Calculations on hydrogen interstitial (H_i) in a-In-Ga-Zn-O with In:Ga:Zn = 1:1:4 (H attached to both Ga (1.59 Å) and In (2.21 Å), 2.54 Å from the closest O, charge state q = -1) with r2SCAN (remark: a learned potential made the glass; this method's wavenumbers just missed their lab check) yield a highest harmonic wavenumber of H of 1802 cm-1 and a Bader charge of H of -0.45 e.

Calculations on polar orthorhombic (Pca21) HfO2 with Si on 6.25% of the cation sites, with the dopants filling adjacent cation planes in turn, normal to the polar phase's b axis (stress-free, Hf30Si2O64 cell) with LDA (remark: linear only in small fields) yield a mean static permittivity (at fixed strain) of 22.5, a static permittivity along the long axis a (at fixed strain) of 18.9, a static permittivity along b (at fixed strain) of 24.1 and a static permittivity along the polar axis c (at fixed strain) of 24.5.

Calculations on AlCl2* → AlCl* + Cl* on Co(0001) with harmonic transition-state theory on optB88-vdW//rev-vdW-DF2 (remark: the same calculation in rev-vdW-DF2 missed its lab check on barriers) yield a log10 of the forward rate constant in s⁻¹ (200 °C) of 11.7, a log10 of the forward rate constant in s⁻¹ (300 °C) of 11.8, a log10 of the forward rate constant in s⁻¹ (400 °C) of 11.9 and a log10 of the backward rate constant in s⁻¹ (300 °C, per site at unit coverages) of 10.1.

With HSE06-D3(BJ)//r2SCAN+rVV10, we obtain for the reaction GaCl(g) → GaCl* (adsorption of a growth species) on pristine (110) facet of InP (calculated in a cell of 1.47 square nanometers) (remark: its k-points omit Γ, so the gap may be too wide) a computed gap of the thin slab with its surface states (before adsorption) of 2.37 eV, a highest occupied level of the slab (before adsorption, relative to vacuum) of -5.83 eV, a lowest unoccupied level of the slab (before adsorption, relative to vacuum) of -3.46 eV, a computed gap of the thin slab with its surface states (with the molecule adsorbed) of 2.29 eV, a highest occupied level of the slab (with the molecule adsorbed, relative to vacuum) of -5.77 eV and a lowest unoccupied level of the slab (with the molecule adsorbed, relative to vacuum) of -3.48 eV.

With RPBE//rev-vdW-DF2, we obtain for an adlayer of Cp on Al-terminated Al3Ti(110) (1.87 nm² cell) (remark: not checked against measurements) a mean formation energy per adsorbate (0.5 per nm², against CH4(g) and H2(g)) of 6.44 eV, a mean formation energy per adsorbate (1.1 per nm², against CH4(g) and H2(g)) of 6.45 eV, a mean formation energy per adsorbate (1.6 per nm², against CH4(g) and H2(g)) of 6.48 eV, a mean formation energy per adsorbate (2.1 per nm², against CH4(g) and H2(g)) of 6.50 eV, a mean formation energy per adsorbate (2.7 per nm², against CH4(g) and H2(g)) of 6.70 eV and a mean formation energy per adsorbate (3.2 per nm², against CH4(g) and H2(g)) of 6.81 eV.

Calculations on an ordered monolayer of the carboxylic acid C13H26O2 (R-COOH → RCOO* + H*, R = dodecyl, H* on a surface anion) on clean Cu2O(111) (grafting density 4.84 molecules/nm², 3 per simulation cell) with optB88-vdW on rev-vdW-DF2 geometries (remark: this kind of calculation missed its lab check; such changes were mostly too negative; a non-stoichiometric surface may be more stable; not every molecule is bonded to the surface; protons moved, so the layer isn't quite the equation's product; includes a rearrangement of the surface) yield a change in work function on coating (the step in the vacuum level, with no band bending) of -1.53 eV.

Calculations on the etch step (*O)3Si(OH) + H2O(g) → (*O)2Si(OH)2 + *OH (H2O breaking the Si-O back bond) on a-SiO2 (1.4 free OH nm⁻²) (reacting Si initially has O nearest neighbors at 1.62, 1.64, 1.64 and 1.66 Å and loses its bond to the one at 1.66 Å, 1.45 nm² cell) with HSE06-D3(BJ)//r2SCAN+rVV10 with a ωB97M-V cluster correction (remark: not checked against measurements; one patch of a glass that a learned potential made; one site of one small amorphous model; the surface is metastable, as it has a lower form) yield an adsorption energy before reaction (negative if bound) of -1.06 eV.

With r2SCAN+rVV10, we obtain for an As atom (in AsH; bonded to H, and to 3 Mo of the surface) of reacted AsH3 (split into AsH (on Mo) and 2 × H (on Mo)) on Mo(110)-(2×1) with 0.5 ML of O in threefold hollow sites (adsorbate coverage of 0.89 per nm²) (remark: other products may be lower) a bond length As-H of 1.56 Å, a shortest bond length As-Mo (to the surface) of 2.52 Å, a longest bond length As-Mo (to the surface) of 2.79 Å and a height above the adsorbate-free surface's top heavy atom of 1.0 Å.